DFT results

Calculations on Ga3BP4 in Amm2 with SCAN+rVV10 yield a directional harmonic mean hole mass ⟨1/mh*⟩⁻¹ of 0.238 m₀. Calculations on 2H-gallium monoarsenide with HSE06+BSE yield a median optical transition energy of 3.789 eV. With PET-OMAD-S (machine-learned potential), we obtain for Mg7Se5Te2 in R3m (remark: without LO-TO splitting) a highest phonon wavenumber at q = 0 (without LO–TO splitting) of 314 cm⁻¹. Calculations on Cu2SnSiH12 in P-1 with SevenNet-0 (machine-learned potential) yield a bulk elastic modulus of 45 GPa.